First-principles data

| Crystal | Space group | Case | Method | Average electron effective mass [m₀] |
|---|---|---|---|---|
| Sb3GaSeS3Te2 | Cm | isolated sheet, thickness 1 layer | rev-vdW-DF2 | 0.21 |